Calculated properties

Ca2In [Pnma], (112) face
functional: r2SCAN+rVV10
surface energy per unit area: 0.80 J/m^2

KAsO3 [P-1], (001) face
functional: DFT (r2SCAN)
surface energy per unit area: 0.14 J/m^2

PrOS [Cmce], (100) face
functional: DFT (r2SCAN)
remark: may be polar
surface energy per unit area: 1.82 J/m^2

rhombohedral LaFeO3, (12-32) face
functional: r2SCAN+U
surface energy per unit area: 1.25 J/m^2

orthorhombic Ti3Sn, (001) face
functional: DFT (r2SCAN)
surface energy per unit area: 1.63 J/m^2

CeGeO4 [I41/a], (001) surface
functional: DFT (r2SCAN)
surface energy per unit area: 0.95 J/m^2

TaPt3 [P63/mmc], (10-10) surface
functional: DFT (r2SCAN)
surface energy per unit area: 2.00 J/m^2

SnSi7 [P-43m], (100) face
functional: DFT (r2SCAN)
remark: may be polar
surface energy per unit area: 1.29 J/m^2

Mn5B3 [I4/mcm], (103) face
functional: DFT (r2SCAN)
surface energy per unit area: 2.50 J/m^2

LiSnTe2 [C2/c], (13-1) face
functional: r2SCAN+rVV10
surface energy per unit area: 0.44 J/m^2

Rh2O3(II)-type In2O3, (111) face
functional: DFT (r2SCAN)
surface energy per unit area: 1.47 J/m^2

ZrNi2Rh [P4/mmm], (100) face
functional: DFT (r2SCAN)
surface energy per unit area: 2.45 J/m^2